First-principles data

crystal	space group	case	method	remark	result
amorphous InGaZnO4 cooled from the melt at 270 K/ps	-	O atom (bonded to 1 In and 2 Ga; 2.29 Å from the defect) at interstitial H (charge +1; as a hydroxyl; nearest metals Ga at 2.3 Å, In at 2.5 Å, Ga at 2.5 Å, Zn at 2.6 Å and Ga at 2.7 Å)	HSE06 on r²SCAN geometries	such values missed their lab check; a learned potential made the glass	electric quadrupole coupling constant C_Q of the O-17 nucleus 5.76 MHz
wurtzite ZnO	P63mc	Sn migration by the interstitial mechanism, path: the lowest for long-range travel within one plane, charge +2	DFT-PBEsol	not checked against measurements	migration energy barrier 0.92 eV
gaseous V(O)H⁻	-	quartet, anion of: hydridooxovanadium	ωB97X-D3(BJ)	-	V–O interatomic distance 1.621 Å; V–H interatomic distance 1.810 Å; H–V–O valence angle 128 deg
bare Si(001)-2×1 surface	-	reaction PH3(g) → PH2* + H* (dissociative adsorption) at neighbouring atoms of two dimers in one row (bare Ge and bare Ge), 2.36 nm² cell	r²SCAN+rVV10	-	ΔZPE of the transition state relative to the separated reactants -0.03 eV
elementary step CCHCHCCHC* + * → CHCCHCHC* + C* on Rh(111)	-	-	r²SCAN+rVV10//rev-vdW-DF2	not checked against measurements; the slab's lower magnetic state isn't used	reaction energy with each species adsorbed separately 0.23 eV
substrate-free ultrathin film of anatase-type TiO2 (parent space group I41/amd, (101) orientation, 4 cation layers)	-	2×1 cell, with 5 H2O taken up on each face per 39 Å² cell	r²SCAN+rVV10	not checked against measurements; some molecules are loosely bound and turn easily; sensitive to the arrangement of H; the k-mesh can miss a band edge	EA (bulk band edge, mean of both faces) 4.40 eV
neutral H atom interacting with a neutral Nb atom in vacuum	-	lowest electronic state found	scalar-relativistic r²SCAN	-	ε_HOMO(R = 1.2 Å) -4.12 eV; ε_HOMO(R = 1.3 Å) -4.15 eV; ε_HOMO(R = 1.4 Å) -4.20 eV
hydrogenated silicon nitride glass (SiN:H, H atomic fraction 20%) represented by Si44N62H26	-	one HF molecule, at one cell's bottleneck, in a ring of 8 Si and 8 N atoms, centred 1.42 Å from the nearest atom of the undisturbed glass, closest contact H to N 1.31 Å, at the transition state	r²SCAN+rVV10	the glass is a bond-switching model; for the intact gas, which may also react with the glass; one of the path's saddles is unconfirmed, so the barrier may be too low	highest harmonic frequency from the guest-only partial Hessian 1790 cm-1; 2nd highest harmonic frequency from the guest-only partial Hessian 1260 cm-1; 3rd highest harmonic normal-mode frequency of the gas species with the glass network fixed 1180 cm-1; harmonic wavenumber ν̃ of the 4th highest guest mode in a rigid glass matrix 460 cm-1; harmonic wavenumber ν̃ of the 5th highest guest mode in a rigid glass matrix 200 cm-1
4H-SiC(0001), with one H on each top Si atom	-	etch step (*C)2SiH2 + H(g) → (*C)SiH3 + *C• (H• breaking the Si-C back bond, from the Si side; once the site has reacted with 1 H2), 0.98 nm² cell	HSE06-D3(BJ)//r²SCAN+rVV10	this method missed its lab check on barriers; a lower path may exist; on the hexagonally stacked one of this polytype's two terraces; other bonds change too; semilocal DFT tends to lower or remove radicals' barriers	reverse barrier height 0.29 eV
water attack on the SiN_x model cluster Si(OH)3-NH2 in the aqueous phase with rupture of the Si–N bond	-	4 further explicit waters, in pure water, associative path	DLPNO-CCSD(T)/CBS//B3LYP-D4 plus ωB97M-V/SMD solvation	this method missed its lab check; the change with temperature is unreliable; ωB97M-V's Si-N barriers are far below those from measured etch rates	base-10 logarithm of the per-bond Eyring rate (s⁻¹) in neat water at 80 °C 1.6; base-10 logarithm of the per-bond Eyring rate (s⁻¹) in neat water at 160 °C 1.7
an O vacancy near the interface of amorphous Al2O3 on amorphous InGa3Zn2O8	-	2.6 Å into the amorphous InGa3Zn2O8 from interface 1	hybrid DFT (HSE06)	one site in one model; a metastable level; the glass itself may hold the carrier; this method missed its lab check	defect level (+1/0) above E_V of a-InGa3Zn2O8 2.07 eV
Si(001)/Si2N2O system	-	Si dangling bond (backed by three Si, a centre of the Pb family) near the interface, 0.8 Å into the Si from interface 1, total charge 0, reaction: Si-H + H2O → Si-OH + H2	DFT (r2SCAN)	one path at one site in one model; the bonds that change differ from those named; not checked against measurements	barrier for the forward reaction 2.06 eV; reverse reaction barrier 2.29 eV; energy change of the reaction (products minus reactants) -0.23 eV
dimerized Si(100) (2×1) with a monolayer of H, one on each dimer atom	-	F atom (bonded to Ta; F-Ta 1.87 Å; one of 4 alike) of intact adsorbed TaF5, coverage 0.85 per nm²	r²SCAN on r²SCAN+rVV10 geometries	less sure, as electrons probably drifted into a level that the hole pulls down	Q_Bader of F (final state, incl. core-hole charge) 0.06 e; Bader electrons gained by the adsorbate upon core-hole creation (overestimates the charge transfer) 0.16
reaction AlCpI2* → AlI2* + (Cp)* on Al-terminated θ-CuAl2(001)	-	-	RPBE//rev-vdW-DF2	this method puts whole depositions too far uphill; an adsorbate has partly split	reaction energy with each species adsorbed separately 0.05 eV
OH-terminated amorphous HfO2 (6.7 OH nm⁻²)	-	reaction O-H* + HfCl4 → O-HfCl3* + HCl at a full inhibitor layer of 3-hexyne (bound by hexyne + H* → C6H11*; 2.5 per nm²), less one molecule per cell,, 1.19 nm² cell	HSE06-D3(BJ)//r²SCAN+rVV10	not checked against measurements; one patch of a glass that a learned potential made	transition-state energy referenced to the reactants at infinite separation -1.51 eV; activation energy E_a referenced to the adsorbed state 0.48 eV; inhibitor-induced shift in transition-state energy (inhibited minus uninhibited surface, each at its best site) 0.25 eV; reaction energy to the adsorbed products, relative to the separated reactants -2.07 eV; E(separated products) − E(separated reactants) -1.51 eV
Cu(110) slab with a single Ru-for-Cu substitution at 2.5 Å depth	-	-	RPBE on rescaled rev-vdW-DF2 geometries	the same calculation in rev-vdW-DF2 missed its lab check on pure metals	reaction energy ΔE for host + Ru(s) → Ru-substituted host + Cu(s) 1.08 eV; E_seg (vs. equivalent site 3.7 Å deep, negative when this site is preferred) 0.18 eV
Si_In-H complex near the amorphous Al2O3/bixbyite In2O3(001) interface	-	3.7 Å into the bixbyite In2O3 from interface 1	DFT (r2SCAN)	one site in one model; not checked against measurements	binding energy (positive if bound) relative to interstitial H 7.3 Å into the bixbyite In2O3 (Fermi level at the VBM of bixbyite In2O3) 0.27 eV; binding energy (positive if bound) relative to interstitial H 7.3 Å into the bixbyite In2O3 (Fermi level at mid-gap of bixbyite In2O3) 0.27 eV; binding energy (positive if bound) relative to interstitial H 7.3 Å into the bixbyite In2O3 (Fermi level at the CBM of bixbyite In2O3) 0.27 eV
HZO (HfZrO4)	No. 7	native O interstitial complexed with an interstitial H atom, polar orthorhombic phase, Hf and Zr in alternate (001) planes, charge -3	DFT (r2SCAN)	such values missed their lab check, which had only other elements; the frozen core may make Hf's shifts 10 to 20% too large	initial-state Hf 4f core-level binding energy shift relative to the pristine crystal for an atom 2.6 Å from the defect center -0.69 eV; initial-state Hf 4f core-level binding energy shift relative to the pristine crystal for an atom 2.8 Å from the defect center -0.23 eV
a-Si3N4 slab terminated by NH2 (4.3 nm⁻²) and NH (4.3 nm⁻²)	-	inhibitor layer of methanesulfonic acid (bound by MeSO3H + NH2* → CH3SO3* + NH3), 1.16 nm² cell	optB88-vdW//r²SCAN+rVV10	r2SCAN+rVV10 missed its lab check on layers' densities and losses; one patch of a glass that a learned potential made; the slab has a lower form	stepwise reaction energy per added molecule for a coverage increase from 0 to 0.9 molecules/nm² -1.16 eV; stepwise reaction energy per added molecule for a coverage increase from 0.9 to 1.7 molecules/nm² -1.10 eV; stepwise reaction energy per added molecule for a coverage increase from 1.7 to 2.6 molecules/nm² -0.88 eV; stepwise reaction energy per added molecule for a coverage increase from 2.6 to 3.4 molecules/nm² -0.92 eV; stepwise reaction energy per added molecule for a coverage increase from 3.4 to 4.3 molecules/nm² -0.09 eV
amorphous mixed oxide of indium, gallium and zinc in the atomic proportions 3:1:1	-	O atom (bonded to 3 In and 1 Zn; 2.89 Å from the defect) at interstitial H (charge -1; as H on metal; nearest metals Zn at 1.7 Å, In at 1.9 Å, Zn at 2.5 Å, Ga at 3.0 Å and In at 3.1 Å)	DFT (r2SCAN)	such values missed their lab check; a learned potential made the glass; usually not the lowest form at this charge	electric quadrupole coupling constant C_Q of the O-17 nucleus 3.72 MHz; EFG asymmetry parameter η 0.45
OH-terminated amorphous SiO2 (4.1 OH nm⁻²)	-	reaction C8H11O3Si* + H* → C8H12O3Si at a full inhibitor layer of trimethoxy(phenyl)silane (bound by SiPh(OMe)3 + H* → SiC8H11O2* + CH4O; 2.1 per nm²), 1.45 nm² cell	rev-vdW-DF2//r²SCAN+rVV10	r2SCAN+rVV10 missed its lab check on layers' densities and losses; one patch of a glass that a learned potential made; the reference surface relaxed to a lower form; the slab has a lower form	ΔE‡ 1.59 eV; reaction energy to the adsorbed products 1.59 eV; reaction energy with products at infinite separation 2.61 eV; energy required to desorb the gaseous product 1.03 eV
SiH2Br2* dissociation to SiHBr2* + H* at the (321) surface of molybdenum	-	-	harmonic transition-state theory on r²SCAN+rVV10//rev-vdW-DF2	the same calculation in rev-vdW-DF2 missed its lab check on barriers; the path may rise further; it probably has a faster way to split; only an estimate, as no saddle converged; a reactant or product has no intact minimum	200 °C forward rate constant, log10(k/s⁻¹) 9.8; 300 °C forward rate constant, log10(k/s⁻¹) 10.3; 400 °C forward rate constant, log10(k/s⁻¹) 10.6; log10 γ at 300 °C, γ = reaction probability per gas-surface collision 0.0
C11b MoSi2(110) / about 5 Å of melt-quenched TiN / C11b MoSi2(110) junction	-	the lowest in energy of 3 small samples, listed from the bottom up, close-packed rows parallel	PBEsol + Landauer transport	the same calculation in r2SCAN missed its lab check on sharp joins of pure metals; a learned potential made the glass; the film has reacted with the leads; sensitive to the cell, as the crystal has few channels	resistance-area product 17.6 fΩ m²; average reflection probability R 68.3 %; Landauer conductance per unit area 0.03878 ×10¹⁵ S/m²
a shorted capacitor of wurtzite Al0.67Sc0.33N (0001) between Hf-ended HfN(111) electrodes	-	8 cation planes thick, ordered alloy with zigzag chains of the rarer cation, rock-salt HfN strained to fit the film, abrupt single-domain model, at the interface that the polarization points toward	r²SCAN+rVV10	not checked against measurements	N(film)–Hf(electrode) contacts per unit interface area 10.9 per nm²; shortest contact distance between film N and electrode Hf atoms 2.74 Å; average N(film)–Hf(electrode) bond length 2.78 Å; Al(film)–Hf(electrode) contacts per unit interface area 21.7 per nm²; shortest contact distance between film Al and electrode Hf atoms 2.91 Å; average Al(film)–Hf(electrode) bond length 2.92 Å